Simulation summary

Al3In2N3P2 in R3m, -3% uniaxial strain parallel to [0001] / DFT (r2SCAN) / average lateral strain: 0.885 %
chalcopyrite silver gallium telluride, -0.5% uniaxial strain parallel to [110] / hybrid DFT (HSE06) / average lateral strain: 0.158 %